Simulation summary

According to r²SCAN, a Zn atom (bonded to 4 O; 3.62 Å from the defect) at an O vacancy (charge +2; the missing O was bonded to 4 Zn; nearest metals Zn at 1.7 Å, Zn at 2.4 Å, Zn at 2.7 Å, Zn at 2.9 Å and In at 3.1 Å) in amorphous In-Zn mixed oxide with a molar In-to-Zn ratio of 1:5 (remark: not checked against measurements; a learned potential made the glass; includes a lasting rearrangement of the glass; without the cell's charged background, about 0.2 eV higher per unit of positive charge; with the core hole its sign may differ) has an initial-state Zn 1s binding-energy shift (relative to its element's mean in the defect-free film) of 0.39 eV and an initial-state Zn 1s binding-energy shift (relative to the same atom without the defect) of 0.52 eV.
According to r²SCAN, a Zn atom (bonded to 4 O; 3.55 Å from the defect) at an O vacancy (charge 0; the missing O was bonded to 4 Zn; nearest metals Zn at 1.6 Å, Zn at 1.8 Å, Zn at 1.9 Å, Zn at 2.1 Å and Zn at 3.5 Å) in amorphous In-Zn oxide (In:Zn = 1:3) (remark: not checked against measurements; a learned potential made the glass; with the core hole its sign may differ) has an initial-state Zn 1s binding-energy shift (relative to its element's mean in the defect-free film) of 0.15 eV and an initial-state Zn 1s binding-energy shift (relative to the same atom without the defect) of 0.28 eV.